According to MS0, TaVPt2 in C2/m, No. 12 (remark: doubtful: it includes the strain energy of another functional's geometry) has an energy of mixing from VPt and TaPt in the Pmma structure of -17.44 meV/atom.